Relaxed structures from a DFT study of the reaction O-Sb(OEt)2* + H2S → O-Sb(OEt)(SH)* + EtOH (co-reactant's ligand exchange; following O-H* + Sb(OEt)3 → O-Sb(OEt)2* + EtOH; the grafted Sb is bonded to one O of the surface) on α-cristobalite SiO2(101) with 4.9 single silanols per nm²

They can include metastable forms and reference structures, such as a clean host or a free molecule. Learned potentials proposed many of the starting structures, and made any amorphous part.

A slab (C2H21O65SSbSi32), relaxed in r2SCAN+rVV10 with the first 40 atoms held:
122
Lattice="12.8567 0 0 -2.0524 12.6918 0 0 0 25" pbc="T T F"
H 7.08 2.814 6
H 3.353 5.987 6
H -0.375 9.16 6
H 8.755 12.333 6
H 1.73 0.184 6.474
H 10.859 3.357 6.474
H 7.132 6.53 6.474
H 3.405 9.703 6.474
O 5.86 1.102 7.332
O 2.133 4.275 7.332
O 11.262 7.448 7.332
O 7.535 10.621 7.332
Si 6.589 2.542 7.355
Si 2.862 5.715 7.355
Si -0.866 8.888 7.355
Si 8.264 12.061 7.355
Si 2.254 0.295 7.843
O 9.267 0.518 7.774
Si 11.383 3.467 7.843
O 5.539 3.691 7.774
Si 7.656 6.64 7.843
O 1.812 6.864 7.774
Si 3.929 9.813 7.843
O 10.941 10.037 7.774
O 0 2.816 7.898
O 9.129 5.989 7.898
O 5.402 9.162 7.898
O 1.675 12.335 7.898
Si 5.232 0.017 8.345
O 2.383 1.84 8.29
Si 1.505 3.19 8.345
O 11.512 5.013 8.29
Si 10.634 6.363 8.345
O 7.785 8.186 8.29
Si 6.907 9.536 8.345
O 4.058 11.358 8.29
O 7.806 2.577 8.414
O 4.078 5.75 8.414
O 0.351 8.923 8.414
O 9.481 12.096 8.414
Si 10.776 11.238 8.848
Si 9.108 1.719 8.853
O 10.407 2.678 8.863
Si 5.378 4.892 8.855
O 6.68 5.848 8.863
Si 1.651 8.066 8.853
O 2.953 9.021 8.864
O -0.774 12.189 8.865
O 5.241 0.647 9.836
O 1.517 3.837 9.818
O 10.659 7.007 9.823
O 6.94 10.174 9.824
O 10.535 10.658 10.335
O 8.943 1.143 10.354
O 5.193 4.325 10.358
O 1.464 7.495 10.354
O 9.211 5.332 11.229
O 5.477 8.508 11.231
Si 4.588 0.405 11.294
O 0.105 2.147 11.252
Si 0.861 3.58 11.264
Si 9.988 6.752 11.262
Si 6.267 9.922 11.26
O 1.74 11.685 11.251
O -0.173 4.774 11.605
O 8.961 7.95 11.602
O 5.252 11.131 11.592
O 3.589 1.62 11.659
Si 9.418 1.354 11.889
Si 5.672 4.531 11.894
Si 1.932 7.696 11.892
Si 11.055 10.839 11.855
O -0.336 10.191 12.006
O 7.146 3.924 12.136
O 3.409 7.097 12.139
O 10.889 0.751 12.16
O 9.523 2.92 12.266
O 5.787 6.097 12.274
O 2.037 9.256 12.296
O -1.658 12.397 12.253
O 5.763 0.403 12.411
Si 12.447 1.1 12.389
O 2.034 3.63 12.37
Si 8.693 4.298 12.374
O 11.147 6.773 12.391
Si 4.956 7.475 12.374
O 7.42 9.939 12.396
Si 1.182 10.631 12.352
Si -0.392 5.905 12.746
Si 8.741 9.073 12.749
Si 5.045 12.251 12.744
O 8.357 0.569 12.825
Si 3.342 2.769 12.78
O 0.886 6.893 12.832
O 10.018 10.061 12.829
O 4.63 3.749 12.85
O 8.921 4.99 13.833
O 5.183 8.179 13.831
O 1.321 11.325 13.795
O -0.152 1.76 13.856
H 0.773 1.778 14.148
O 2.919 2.144 14.211
H 9.825 4.942 14.174
O -0.749 5.199 14.17
H 6.08 8.107 14.184
O 8.396 8.36 14.172
O 4.808 11.51 14.181
H 8.78 7.493 14.34
H 5.14 10.607 14.25
H -0.316 4.365 14.379
H 3.519 1.568 14.723
H -0.584 12.223 15.125
H 10.563 10.451 15.482
Sb 1.979 10.758 15.564
H 5.807 0.234 15.808
C -0.738 11.79 16.12
H 9.987 12.019 16.069
C 10.721 11.227 16.232
S 4.564 0.343 16.311
O 0.207 10.735 16.352
H -0.574 12.578 16.864
H 10.558 10.795 17.22

A slab (C2H21O65SSbSi32), relaxed in r2SCAN+rVV10 with the first 40 atoms held:
122
Lattice="12.8567 0 0 -2.0524 12.6918 0 0 0 25" pbc="T T F"
H 7.08 2.814 6
H 3.353 5.987 6
H -0.375 9.16 6
H 8.755 12.333 6
H 1.73 0.184 6.474
H 10.859 3.357 6.474
H 7.132 6.53 6.474
H 3.405 9.703 6.474
O 5.86 1.102 7.332
O 2.133 4.275 7.332
O 11.262 7.448 7.332
O 7.535 10.621 7.332
Si 6.589 2.542 7.355
Si 2.862 5.715 7.355
Si -0.866 8.888 7.355
Si 8.264 12.061 7.355
Si 2.254 0.295 7.843
O 9.267 0.518 7.774
Si 11.383 3.467 7.843
O 5.539 3.691 7.774
Si 7.656 6.64 7.843
O 1.812 6.864 7.774
Si 3.929 9.813 7.843
O 10.941 10.037 7.774
O 0 2.816 7.898
O 9.129 5.989 7.898
O 5.402 9.162 7.898
O 1.675 12.335 7.898
Si 5.232 0.017 8.345
O 2.383 1.84 8.29
Si 1.505 3.19 8.345
O 11.512 5.013 8.29
Si 10.634 6.363 8.345
O 7.785 8.186 8.29
Si 6.907 9.536 8.345
O 4.058 11.358 8.29
O 7.806 2.577 8.414
O 4.078 5.75 8.414
O 0.351 8.923 8.414
O 9.481 12.096 8.414
Si 10.776 11.238 8.848
Si 9.108 1.719 8.853
O 10.407 2.678 8.863
Si 5.378 4.892 8.855
O 6.68 5.848 8.863
Si 1.651 8.066 8.853
O 2.953 9.02 8.864
O -0.775 12.189 8.865
O 5.24 0.647 9.835
O 1.517 3.836 9.819
O 10.658 7.006 9.823
O 6.941 10.174 9.823
O 10.537 10.658 10.334
O 8.942 1.142 10.354
O 5.193 4.326 10.358
O 1.463 7.494 10.354
O 9.213 5.329 11.23
O 5.478 8.506 11.228
Si 4.588 0.405 11.294
O 0.104 2.147 11.254
Si 0.861 3.58 11.264
Si 9.988 6.751 11.262
Si 6.267 9.921 11.26
O 1.74 11.686 11.25
O -0.172 4.775 11.606
O 8.96 7.947 11.603
O 5.251 11.128 11.591
O 3.589 1.62 11.66
Si 9.418 1.352 11.89
Si 5.672 4.531 11.894
Si 1.933 7.696 11.891
Si 11.055 10.839 11.855
O -0.335 10.192 12.008
O 7.146 3.924 12.135
O 3.41 7.097 12.138
O 10.889 0.749 12.159
O 9.522 2.918 12.268
O 5.787 6.098 12.276
O 2.038 9.256 12.295
O -1.658 12.397 12.252
O 5.764 0.402 12.41
Si 12.446 1.1 12.389
O 2.035 3.63 12.37
Si 8.693 4.297 12.375
O 11.147 6.774 12.392
Si 4.956 7.476 12.372
O 7.42 9.938 12.395
Si 1.183 10.631 12.352
Si -0.391 5.906 12.747
Si 8.741 9.072 12.749
Si 5.045 12.248 12.743
O 8.358 0.566 12.825
Si 3.342 2.769 12.781
O 0.887 6.895 12.833
O 10.018 10.061 12.828
O 4.63 3.749 12.851
O 8.92 4.988 13.834
O 5.181 8.183 13.828
O 1.324 11.326 13.794
O -0.153 1.757 13.857
H 0.772 1.777 14.149
O 2.919 2.145 14.212
H 9.824 4.94 14.177
O -0.748 5.202 14.172
H 6.078 8.111 14.184
O 8.396 8.362 14.173
H 5.126 10.597 14.244
O 4.807 11.506 14.18
H 8.781 7.495 14.343
H -0.312 4.37 14.384
H 3.517 1.569 14.726
H -0.59 12.234 15.083
H 10.544 10.476 15.476
Sb 1.961 10.765 15.572
H 5.799 0.231 15.787
H 9.975 12.066 16.005
C -0.754 11.824 16.086
C 10.701 11.274 16.201
S 4.565 0.349 16.309
O 0.183 10.768 16.348
H -0.588 12.628 16.813
H 10.524 10.875 17.2

A slab (C2H21O65SSbSi32), relaxed in r2SCAN+rVV10 with the first 40 atoms held:
122
Lattice="12.8567 0 0 -2.0524 12.6918 0 0 0 25" pbc="T T F"
H 7.08 2.814 6
H 3.353 5.987 6
H -0.375 9.16 6
H 8.755 12.333 6
H 1.73 0.184 6.474
H 10.859 3.357 6.474
H 7.132 6.53 6.474
H 3.405 9.703 6.474
O 5.86 1.102 7.332
O 2.133 4.275 7.332
O 11.262 7.448 7.332
O 7.535 10.621 7.332
Si 6.589 2.542 7.355
Si 2.862 5.715 7.355
Si -0.866 8.888 7.355
Si 8.264 12.061 7.355
Si 2.254 0.294 7.843
O 9.266 0.518 7.774
Si 11.383 3.467 7.843
O 5.539 3.691 7.774
Si 7.656 6.64 7.843
O 1.812 6.864 7.774
Si 3.929 9.813 7.843
O 10.942 10.037 7.774
O 0 2.816 7.898
O 9.129 5.989 7.898
O 5.402 9.162 7.898
O 1.675 12.335 7.898
Si 5.232 0.017 8.345
O 2.383 1.84 8.29
Si 1.505 3.19 8.345
O 11.512 5.013 8.29
Si 10.634 6.363 8.345
O 7.785 8.186 8.29
Si 6.907 9.536 8.345
O 4.058 11.358 8.29
O 7.806 2.577 8.414
O 4.078 5.75 8.414
O 0.351 8.923 8.414
O 9.48 12.096 8.414
Si 10.775 11.237 8.85
Si 9.107 1.719 8.854
O 10.407 2.677 8.863
Si 5.378 4.893 8.854
O 6.68 5.849 8.863
Si 1.651 8.067 8.855
O 2.954 9.02 8.864
O -0.774 12.188 8.865
O 5.231 0.642 9.836
O 1.524 3.836 9.819
O 10.657 7.002 9.825
O 6.951 10.176 9.82
O 10.532 10.658 10.336
O 8.935 1.145 10.355
O 5.195 4.329 10.358
O 1.465 7.514 10.363
O 0.092 2.153 11.24
O 9.196 5.339 11.239
O 5.467 8.52 11.22
Si 4.583 0.412 11.298
Si 0.859 3.58 11.261
Si 9.983 6.754 11.263
Si 6.266 9.929 11.25
O 1.735 11.692 11.283
O -0.171 4.782 11.59
O 8.962 7.958 11.598
O 5.255 11.145 11.564
O 3.592 1.633 11.659
Si 9.412 1.358 11.89
Si 5.66 4.544 11.896
Si 1.924 7.713 11.905
Si 11.045 10.846 11.859
O -0.347 10.195 12.013
O 10.883 0.758 12.155
O 7.131 3.934 12.158
O 3.403 7.118 12.154
O -1.666 12.406 12.244
O 9.508 2.924 12.269
O 5.78 6.113 12.27
O 2.024 9.27 12.328
O 5.77 0.409 12.401
Si 12.441 1.108 12.382
O 2.02 3.624 12.38
Si 8.681 4.303 12.383
O 11.141 6.769 12.395
Si 4.952 7.492 12.37
O 7.411 9.942 12.393
Si 1.162 10.641 12.38
Si -0.394 5.901 12.74
Si 8.733 9.079 12.746
Si 5.046 12.249 12.73
O 8.355 0.57 12.831
Si 3.335 2.771 12.792
O 4.609 3.775 12.848
O 0.877 6.899 12.835
O 10.005 10.071 12.832
O -0.158 1.779 13.842
O 8.919 4.988 13.845
O 5.194 8.206 13.823
O 1.249 11.335 13.827
O 4.813 11.47 14.149
H 0.752 1.73 14.174
O 2.957 2.138 14.225
H 9.83 4.949 14.17
O -0.741 5.178 14.159
H 6.102 8.15 14.156
O 8.375 8.352 14.161
H 5.09 10.544 14.169
H -0.34 4.317 14.328
H 8.748 7.476 14.315
H 6.553 2.106 14.616
H 3.579 1.51 14.667
O 4.633 0.444 15.412
Sb 2.164 11.213 15.545
C 6.166 2.28 15.622
H 5.362 3.013 15.556
C 5.676 0.991 16.24
H 6.968 2.704 16.229
H 6.499 0.271 16.313
S 0.185 11.681 16.883
H 5.279 1.167 17.246
H 0.155 10.434 17.386

A slab (C2H21O65SSbSi32), relaxed in r2SCAN+rVV10 with the first 40 atoms held:
122
Lattice="12.8567 0 0 -2.0524 12.6918 0 0 0 25" pbc="T T F"
H 7.08 2.814 6
H 3.353 5.987 6
H -0.375 9.16 6
H 8.755 12.333 6
H 1.73 0.184 6.474
H 10.859 3.357 6.474
H 7.132 6.53 6.474
H 3.405 9.703 6.474
O 5.86 1.102 7.332
O 2.133 4.275 7.332
O 11.262 7.448 7.332
O 7.535 10.621 7.332
Si 6.589 2.542 7.355
Si 2.862 5.715 7.355
Si -0.866 8.888 7.355
Si 8.264 12.061 7.355
Si 2.254 0.294 7.843
O 9.266 0.518 7.774
Si 11.383 3.467 7.843
O 5.539 3.691 7.774
Si 7.656 6.64 7.843
O 1.812 6.864 7.774
Si 3.929 9.813 7.843
O 10.942 10.037 7.774
O 0 2.816 7.898
O 9.129 5.989 7.898
O 5.402 9.162 7.898
O 1.675 12.335 7.898
Si 5.232 0.017 8.345
O 2.383 1.84 8.29
Si 1.505 3.19 8.345
O 11.512 5.013 8.29
Si 10.634 6.363 8.345
O 7.785 8.186 8.29
Si 6.907 9.536 8.345
O 4.058 11.358 8.29
O 7.806 2.577 8.414
O 4.078 5.75 8.414
O 0.351 8.923 8.414
O 9.48 12.096 8.414
Si 10.775 11.237 8.849
Si 9.108 1.719 8.855
O 10.407 2.678 8.864
Si 5.378 4.892 8.855
O 6.68 5.848 8.864
Si 1.651 8.067 8.855
O 2.954 9.02 8.863
O -0.775 12.188 8.866
O 5.233 0.646 9.834
O 1.52 3.838 9.818
O 10.656 7.001 9.826
O 6.948 10.177 9.82
O 10.53 10.654 10.333
O 8.945 1.145 10.357
O 5.193 4.329 10.359
O 1.466 7.511 10.362
O 0.092 2.154 11.242
O 9.194 5.339 11.242
O 5.472 8.516 11.222
Si 4.584 0.412 11.295
Si 0.856 3.584 11.26
Si 9.981 6.755 11.264
Si 6.266 9.929 11.252
O 1.736 11.691 11.272
O -0.175 4.783 11.596
O 8.96 7.959 11.598
O 5.252 11.142 11.569
O 3.59 1.631 11.657
Si 9.414 1.358 11.895
Si 5.66 4.541 11.897
Si 1.927 7.712 11.903
Si 11.046 10.842 11.855
O -0.345 10.192 12.006
O 10.887 0.763 12.175
O 7.13 3.929 12.154
O 3.405 7.116 12.153
O -1.664 12.403 12.236
O 9.508 2.925 12.271
O 5.78 6.109 12.272
O 2.028 9.27 12.324
O 5.769 0.409 12.399
Si 12.448 1.107 12.384
O 2.018 3.625 12.378
Si 8.679 4.303 12.384
O 11.138 6.772 12.396
Si 4.954 7.49 12.372
O 7.413 9.946 12.393
Si 1.165 10.639 12.369
Si -0.395 5.907 12.743
Si 8.734 9.081 12.747
Si 5.044 12.248 12.733
O 8.355 0.568 12.83
Si 3.332 2.77 12.788
O 4.608 3.77 12.85
O 0.878 6.901 12.833
O 10.009 10.07 12.832
O -0.126 1.765 13.848
O 8.91 4.987 13.847
O 5.194 8.203 13.824
O 1.253 11.343 13.812
H 0.807 1.801 14.114
O 2.939 2.134 14.218
H 9.816 4.941 14.182
O -0.744 5.193 14.166
H 6.101 8.147 14.16
O 8.373 8.358 14.162
H 5.084 10.552 14.181
O 4.807 11.477 14.154
H 8.763 7.494 14.333
H -0.311 4.357 14.364
H 6.557 2.062 14.628
H 3.561 1.509 14.669
O 4.587 0.449 15.419
H 5.364 3.008 15.526
C 6.153 2.261 15.622
Sb 2.114 11.212 15.555
H -0.364 12.469 15.935
H 6.949 2.681 16.238
C 5.626 0.993 16.254
H 6.434 0.259 16.355
S 0.034 11.501 16.782
H 5.217 1.196 17.25
